Q: What does LDA give for SrPb5Si2Cl4 (C2/m) (remark: doubtful: it includes the strain energy of another functional's geometry)?
A: The ΔE_f is -0.65 eV per atom.

Task: estimate the OFR2 result for CaY2InC (P4/mmm).
Answer: ΔE_f -0.47 eV per atom

Q: What does RPA@r2SCAN give for chalcopyrite ZnSiN2?
A: The ΔE_f is -0.92 eV per atom.

Q: What does PET-OMAD-S (machine-learned potential) give for In4P3Te (Pm-3m)?
A: The ΔE_f is 0.00 eV per atom.

Task: estimate the PBEsol result for hexagonal CuHf2C (P63/mmc).
Answer: ΔE_f -0.45 eV per atom

Q: What does r²SCAN give for tetragonal ordered Cu2Te0.5Se2.5 (I4/m)?
A: The ΔE_f is -0.03 eV per atom.

Q: What does MACE-MPA-0 (machine-learned potential) give for hexagonal In2Cu3Ge (P6/mmm)?
A: The ΔE_f is 0.06 eV per atom.

Task: estimate the MS1 result for orthorhombic HfSc2Se4 (Cmmm).
Answer: ΔE_f -1.60 eV per atom

Task: estimate the r²SCAN result for tetragonal Zr4CN2 (I-4m2).
Answer: ΔE_f -1.43 eV per atom

Q: What does PET-OMat-S (machine-learned potential) give for tetragonal Ni4CoFeMn6 (I4/mmm)?
A: The ΔE_f is -0.03 eV per atom.

Q: What does r2SCAN+D3(BJ) give for trigonal ordered Ga0.75Al0.25Sb (P3m1)?
A: The ΔE_f is -0.22 eV per atom.

Q: What does r²SCAN give for NaKH2 (R3m)?
A: The ΔE_f is -0.20 eV per atom.

Q: What does BEEF-vdW give for cubic Nb7Ge (Pm-3)?
A: The ΔE_f is -0.14 eV per atom.

Q: What does HSE06 give for cubic ordered W0.5Mo0.5 (Fd-3m) (remark: doubtful: it includes the strain energy of another functional's geometry)?
A: The ΔE_f is 0.00 eV per atom.

Task: estimate the optB86b-vdW result for rhombohedral BiAg2KCl6 (R-3) (remark: doubtful: it includes the strain energy of another functional's geometry).
Answer: ΔE_f -1.11 eV per atom

Task: estimate the r²SCAN result for monoclinic HgSbP (Cm) (remark: doubtful: it includes the strain energy of another functional's geometry).
Answer: ΔE_f 0.11 eV per atom